Calculated properties

crystal; space group; theory; result
K3RbSeTe4; Ima2; PBE; "ρ 3.367 g/cm^3; mean NN distance 3.083 Å; a-axis length 10.37 Å; b-axis lattice constant 10.30 Å; unit-cell edge length c 14.62 Å"
IrNiGe; Pmn2_1; PBEsol; "ρ 13.74 g/cm^3; mean NN distance 2.430 Å; a-axis length 3.934 Å; b-axis lattice constant 5.318 Å; unit-cell edge length c 7.475 Å; d_avg (Ir site to first-shell neighbours) 2.651 Å"
Hf3GeSn2; P-6m2; PBE; "ρ 9.979 g/cm^3; mean NN distance 2.847 Å; a-axis length 3.952 Å; average distance from the Hf site to its 4 nearest neighbors 2.852 Å"
Cu3CTe; Amm2; PBE; "ρ 7.775 g/cm^3; mean NN distance 2.184 Å; a-axis length 4.047 Å; b-axis lattice constant 6.346 Å; unit-cell edge length c 5.492 Å; average distance from the Te site to its 5 nearest neighbors 2.777 Å"